Simulation summary

| Crystal | Symmetry | Case | Theory | Remark | Total magnetic moment per atom [μB per atom] |
|---|---|---|---|---|---|
| Gd3TiO | P-4m2 | constrained to the Gd3ZrO lattice | PBEsol | doubtful | 0.00 |
| ordered MgMnS1.5Se0.5 | R3m | constrained to the Mg2Cd2S3Se lattice | TASK | - | 1.25 |
| MoVPt2Se8 | P2/m | - | rVV10 | - | 0.13 |
| La2Co2NiPt | Imm2 | - | GAM | - | 0.36 |
| ScNiSb | F-43m | constrained to the LuNiSb lattice | PBEsol | - | 0.00 |
| TiPdHg2 | P4/mmm | - | r²SCAN+SOC | not the ground state | 0.49 |
| Co2PdFe4 | I4mm | -1.6% biaxial strain in the (110) plane | HSE06 | - | 2.27 |
| CuCoRhF6 | P312 | spins 120° spiral | PBEsol | - | 0.00 |
| NpBr3 | P6_3/m | (0001) plane strained biaxially by +1.6% | PBEsol | - | 1.00 |
| MnBeSe2 | P-4m2 | parallel spins | PBEsol+SOC | - | 1.25 |
| UCo2Ni2Pb | Imm2 | - | AM05 | - | 0.00 |
| BaV3O8 | C2/m | +2% biaxial strain in the (001) plane | BEEF-vdW | - | 0.08 |